{"formula": "gas-phase dissociation Pt(MeCp)Me3 → Pt(MeCp)Me2 + CH3", "xc": "B2GP-PLYP-D3(BJ)//ωB97X-D3(BJ)", "remark": "not checked against measurements", "bond dissociation energy D_0 [eV]": 2.30}